First-principles data

Within r2SCAN+U, Cl7MnW [P4_2/mmc] is found to have a cell volume per atom of 30 Å³ per atom.

Within DFT-r2SCAN, Bi3Sr2 [Pnna] is found to have an enthalpy of formation of -0.8 eV atom⁻¹.

Within DFT-r2SCAN, Co2NiS4Si [I-42m] is found to have an enthalpy of formation of -0.5 eV atom⁻¹.

La2Os3B5 [C2] was studied in DFT-r2SCAN, where its magnetic moment per atom equals 0.0 μB per atom.